Within r2SCAN, the helium interstitial in Pt4 Zr3 [No. 148] is found to have a difference in total cell magnetic moment (with minus without one interstitial He atom) of 0.00 μ_B.

Within r²SCAN+U, ordered W0.5Mo0.5O3 [No. 146] is found to have an E_form of -2.03 eV per atom.